Calculated properties

## monoclinic Ce2 Rb3 Te6 Y1 [C2/m], temperature: 600 K
r2SCAN+rVV10 results
phononic part of the thermal conductivity for heat flow along the crystallographic a axis: 1.4 W/(m K)
LTC along the b-axis: 1.2 W/(m K)
κ_L,c: 0.93 W/(m K)

## tetragonal In1 Ni1 O6 Te1 [P42nm], temperature: 600 K
r2SCAN+U results
phononic part of the thermal conductivity for heat flow along the crystallographic a axis: 4.2 W/(m K)
LTC along the b-axis: 4.2 W/(m K)
κ_L,c: 4.1 W/(m K)

## BaBi6O4(PO4)4 [P-1], at 300 K
DFT (r2SCAN) results
phononic part of the thermal conductivity for heat flow along the crystallographic a axis: 1.0 W/(m K)
LTC along the b-axis: 0.79 W/(m K)
κ_L,c: 0.86 W/(m K)

## monoclinic Cu1 Ge2 P3 [Cc], temperature: 300 K
DFT (r2SCAN) results
phononic part of the thermal conductivity for heat flow along the crystallographic a axis: 40 W/(m K)
LTC along the b-axis: 36 W/(m K)
κ_L,c: 38 W/(m K)
expt.: Cu1 Ge2 P3 (phase not stated): thermal conductivity = 3.76 W/(m K) (300 K)